Calculated properties

Ca3Pd2Ag intermetallic [P4/mmm, #123] by DFT (PBEsol) -> frequency of the lowest Γ-point optical mode (negative values denote imaginary frequencies) 65.14 cm-1